Computed values

ferroelectric Pca2_1 ZrO2(001) film sandwiched between Ta(110) electrodes under short-circuit conditions, ferroelectric thickness 8 cation layers, mismatch strain applied to the bcc Ta metal, abrupt junctions, one domain, P referred to centrosymmetric cubic fluorite | PBEsol on r²SCAN+rVV10 geometries (remark: not checked against measurements) | E⊥ in the film (normal to the film plane, negative if opposing P) 0.9 MV/cm
cerium-doped HfO2, antipolar orthorhombic phase (Pbca), dopant concentration 6.25% of cation sites, lattice-matched to the polar phase's (111) plane under +2% biaxial strain, own minimum-energy orientation, cation disorder from a single Hf30Ce2O64 SQS | PBEsol (remark: not checked against measurements) | minimum pseudocubic lattice parameter 5.077 Å | median of the three pseudocubic lattice parameters 5.106 Å | longest pseudocubic lattice parameter 5.277 Å
Ru(0001) slab with an ordered (2×2) overlayer of O adatoms in threefold hcp positions (¼ monolayer), surface Ru atom (bonded to 9 Ru, and to O and C of the adsorbate; 1.2 Å below the adsorbate-free surface's top heavy atom; one of 2 alike) beside reacted W(CO)6 (split into C5O5W (on Ru) and CO (on Ru)), areal coverage of 0.99 per square nanometer | r²SCAN on r²SCAN+rVV10 geometries (remark: other products may be lower) | atoms-in-molecules (AIM) charge on Ru in the ground state 0.19 e | net Bader charge of the core-ionized ruthenium atom, core-hole charge included -0.13 e
Mo(321) surface reaction cyclo[CH2CH2CHCHCH]* → HCp* + H* (HCp = cyclopentadiene) | harmonic transition-state theory on optB88-vdW//rev-vdW-DF2 (remark: the same calculation in rev-vdW-DF2 missed its lab check on barriers) | log₁₀ of the forward rate constant kf (s⁻¹) at 200 °C 9.5 | log₁₀ of the forward rate constant kf (s⁻¹) at 300 °C 10.1 | log₁₀ of the forward rate constant kf (s⁻¹) at 400 °C 10.4 | lg(k_rev/s⁻¹) at 300 °C, site-normalised, unit coverages 5.6
isolated K⁰–Zn⁰ atom pair, lowest-lying state found, taken as positive with the positive pole at Zn | scalar-relativistic r²SCAN | dipole moment function μ(R) at R = 0.2 Å 0.52 D | dipole moment function μ(R) at R = 0.25 Å 0.55 D | dipole moment function μ(R) at R = 0.3 Å -0.05 D | dipole moment function μ(R) at R = 0.35 Å -2.30 D | dipole moment function μ(R) at R = 0.4 Å -3.19 D | dipole moment function μ(R) at R = 0.45 Å -4.95 D
gaseous Al(vinyl)Cl2, name: dichloro(vinyl)aluminium | ωB97X-D3(BJ) | charge on the Al atom from Hirshfeld population analysis (HPA) 0.55 e | net Hirshfeld charge of the vinyl fragment -0.15 e | Hirshfeld partial charge on each chlorine atom -0.20 e
CrB-type YSi (Cmcm) | HSE06 (remark: not checked against measurements) | Sharvin conductance per unit area through the (111) plane 0.520 ×10¹⁵ S/m² | direction-averaged specific Sharvin conductance 0.423 ×10¹⁵ S/m²
amorphous indium gallium oxide with an atomic In:Ga ratio of 3:1, Ga atom (bonded to 4 O; to 5 O without the defect; 2.25 Å from the defect) at an O vacancy holding one H (charge +1; as H on metal; the missing O was bonded to 2 In and 2 Ga; nearest metals Ga at 2.0 Å, In at 2.1 Å, Ga at 2.3 Å, In at 2.7 Å and Ga at 3.3 Å) | LAK on r²SCAN geometries (remark: such values missed their lab check; a learned potential made the glass) | C_Q(⁷¹Ga) 35.7 MHz
non-crystalline SiO2 with 4.1 surface OH groups per square nanometer, MoO2Cl2 adsorbed on a full inhibitor layer of ethanol (bound by EtOH + OH* → C2H5O* + H2O; 3.4 per nm²), supercell area of 1.45 nm² | r²SCAN+rVV10 (remark: one patch of a glass that a learned potential made; the slab has a lower form) | minimum Mo(molecule)–O(inhibitor) distance 3.42 Å | z(Mo, precursor) − z(top heavy atom, undisturbed layer) -0.3 Å | Bader charge of the adsorbate 0.00 e
corundum (Al2O3), interstitial H atom paired with an Al vacancy, charge 0, spin 1, about C1 symmetry, nucleus: O with 4 Al at 1.87 to 2.01 Å, 2.5 Å from the atom with the most spin | HSE06 (remark: the ground state is unsure; the sign means little, as η is near 1) | CQ(¹⁷O) -1.04 MHz | ηQ 0.90
isolated K⁰–Kr⁰ atom pair, collision treated classically, repulsive wall only, lowest state found, as a function of relative translational energy | scalar-relativistic LDA (remark: not checked against measurements) | momentum transfer cross-section σmt at a collision energy of 100 eV 4.44 Å² | momentum transfer cross-section σmt at a collision energy of 300 eV 2.51 Å² | momentum transfer cross-section σmt at a collision energy of 1000 eV 1.19 Å² | momentum transfer cross-section σmt at a collision energy of 3000 eV 0.574 Å²
cubic Hf3N4 | rev-vdW-DF2 (remark: not checked against measurements) | formation free energy at 200 °C including harmonic vibrational contributions, with solid Hf and N2 gas at 1 bar as reference states -1.456 eV/atom | formation free energy at 300 °C including harmonic vibrational contributions, with solid Hf and N2 gas at 1 bar as reference states -1.402 eV/atom | formation free energy at 400 °C including harmonic vibrational contributions, with solid Hf and N2 gas at 1 bar as reference states -1.348 eV/atom
gaseous hexamethyldisilazane (SiMe3(NHSiMe3)), Si atom (bonded to N and 3 C; one of 2 alike), isolated molecular species | r²SCAN ΔSCF on r²SCAN+rVV10 geometries | Si 2p3/2 BE (vs. E_vac, one-point calibration to experiment) 105.89 eV | Si 2p3/2 CLS relative to Si coordinated to 4 H in an isolated SiH4 molecule -1.21 eV | Si 2p3/2 binding-energy shift excluding final-state relaxation, relative to Si coordinated to 4 H in gaseous SiH4 -0.56 eV | Si 2p3/2 core-level shift minus its initial-state part, relative to Si bonded to 4 H in gas-phase SiH4 -0.65 eV
gas-phase proton-transfer reaction SiH2Cl2 + (CH3)2NNH2 → SiHCl2NHN(CH3)2 + H2 | transition-state theory with Eckart tunneling on PBE0-D3(BJ)//ωB97X-D3(BJ) (remark: the same calculation in ωB97M-V missed its lab check on rates) | log₁₀[k∞(100 °C)/(cm³ molec⁻¹ s⁻¹)] -32.3 | log₁₀[k∞(200 °C)/(cm³ molec⁻¹ s⁻¹)] -28.9 | log₁₀[k∞(300 °C)/(cm³ molec⁻¹ s⁻¹)] -26.5 | log₁₀[k∞(400 °C)/(cm³ molec⁻¹ s⁻¹)] -24.9
CH3CH(ads) → CH3C(ads) + H(ads) on Al-terminated θ-phase CuAl2(001) | optB88-vdW//rev-vdW-DF2 (remark: not checked against measurements) | reaction energy E_rxn, non-interacting separate adsorbates 0.29 eV
wurtzite-phase Al0.67Sc0.33N (0001) layer between two grounded Ti-terminated TiN (111) contacts, 8 cation planes thick, ordered alloy with zigzag chains of the rarer cation, rock-salt TiN strained to fit the film, single domain, with 1/3 N added for each outermost cation at its top interface, polarized away from the top interface | TASK on r²SCAN+rVV10 geometries (remark: the same calculation in HSE06 missed its lab check; the electrode is strained by up to 5.6%; an interface reacted; carriers spilled into the film in r2SCAN+rVV10, so barriers and fields reflect a pinned band edge, not the interface) | Φn (P pointing away from the interface) -0.25 eV | electron injection barrier at the electrode to which the polarization points 2.13 eV | hole Schottky barrier height with polarization pointing away from the interface 4.35 eV | hole SBH at the interface on the head side of the polarization vector 1.98 eV